DFT results

| Crystal | Space group | Case | Theory | Remark | Result |
|---|---|---|---|---|---|
| double perovskite IrCaBa$_{2}$O$_{6}$ | - | uniaxial strain ε = +0.8% along [001] | PBE | not the ground state; doubtful | density of states within about 0.2 eV of the Fermi level 0.177 states/eV per atom; spin polarisation near the Fermi level 26.28 %; largest spin moment on one atom 1.130 μB; energy relative to the unstrained cell 0.487 meV/atom |
| SnSi$_{4}$C$_{3}$Ge$_{2}$ | R3m, No. 160 | - | optB88-vdW | - | density of states within about 0.2 eV of the Fermi level 0.149 states/eV per atom |
| ordered Ta$_{0.5}$Nb$_{0.5}$Co$_{3}$ | P4/mmm, No. 123 | - | r2SCAN | - | density of states within about 0.2 eV of the Fermi level 0.871 states/eV per atom |
| SnMgAs$_{2}$ | R3m, No. 160 | - | PBEsol | doubtful | density of states within about 0.2 eV of the Fermi level 0.074 states/eV per atom |
| Ga$_{3}$B$_{2}$P$_{3}$Sb$_{2}$ | R3m, No. 160 | - | PBE | doubtful: the k-mesh, or the interpolation on it, may be too coarse | density of states within about 0.2 eV of the Fermi level 0.109 states/eV per atom |
| NbMoSe$_{4}$ | Cmmm, No. 65 | - | PBE | - | density of states within about 0.2 eV of the Fermi level 0.771 states/eV per atom |
| BiInOTe | P4/nmm, No. 129 | keeping the AgBiOTe lattice | PBE+D4 | - | density of states within about 0.2 eV of the Fermi level 0.455 states/eV per atom |
| AlPtMo$_{3}$Nb$_{3}$ | Pmm2, No. 25 | - | vdW-DF-C09 | - | density of states within about 0.2 eV of the Fermi level 1.155 states/eV per atom |
| Pt$_{2}$ThSi$_{2}$ | I4/mmm, No. 139 | -3.6% biaxial strain parallel to (100) | LAK | - | density of states within about 0.2 eV of the Fermi level 0.409 states/eV per atom |
| Hg$_{2}$CaSb$_{2}$ | I4/mmm, No. 139 | at a pressure of 8 GPa | r2SCAN | - | density of states within about 0.2 eV of the Fermi level 0.412 states/eV per atom |
| SnSiTe | - | ultrathin sheet | r2SCAN | - | density of states within about 0.2 eV of the Fermi level 0.403 states/eV per atom |
| MgCu2-type Al$_{2}$Ca | - | - | PBE | - | density of states within about 0.2 eV of the Fermi level 0.455 states/eV per atom |